Computed values

1. indium gallium aluminum phosphide (InGa3Al2P6) in C2, neutral P self-interstitial, 36 atoms/cell: DFT (r2SCAN) maximum host-atom displacement 1.113 Å
2. PVS4 in P-1, neutral S self-interstitial, 36 atoms/cell: rVV10 (remark: doubtful) maximum host-atom displacement 0.711 Å
3. barium lanthanum iron oxide (BaLaFeO4) in I4mm, neutral Ba self-interstitial, 35 atoms/cell: DFT (r2SCAN) maximum host-atom displacement 0.622 Å
4. ordered TaMoS2.5Se1.5 in P3m1, neutral Se monovacancy (site 2 of 3), 48 atoms/cell: r2SCAN+D3(BJ) (remark: doubtful: the cells may differ in a second way, such as a distortion that only some of them made, so their differences needn't come from the stated change) maximum host-atom displacement 0.063 Å
5. scandium indium nitride (Sc4In3N7) in Imm2, neutral H at an interstitial site, 28 atoms/cell: DFT (r2SCAN) maximum host-atom displacement 0.276 Å
6. strontium yttrium rhodium antimonide (Sr2YRh4Sb3) in P-4m2, neutral Sr self-interstitial, 30 atoms/cell: DFT (r2SCAN) maximum host-atom displacement 1.061 Å
7. HfNbMnCo intermetallic in F-43m, neutral O at an interstitial site, 32 atoms/cell: DFT (PBEsol) maximum host-atom displacement 0.361 Å
8. Ca2Zn2In in P4/mbm, neutral O interstitial, 30-atom cell: DFT (r2SCAN) maximum host-atom displacement 0.332 Å
9. BeCdSSe in P3m1, neutral S interstitial, 36-atom cell: DFT (r2SCAN) maximum host-atom displacement 1.658 Å
10. ordered Si1.5Ge0.5C in Pmn21, neutral C self-interstitial, 24 atoms/cell: DFT (r2SCAN) maximum host-atom displacement 1.200 Å
11. Nb5Ge in Cmmm, neutral Ge vacancy, 24-atom cell: DFT (r2SCAN) maximum host-atom displacement 0.104 Å
12. Zr2PdNi3In2 intermetallic in P-4m2, neutral Zr-on-In antisite, 32 atoms/cell: DFT (r2SCAN) maximum host-atom displacement 0.171 Å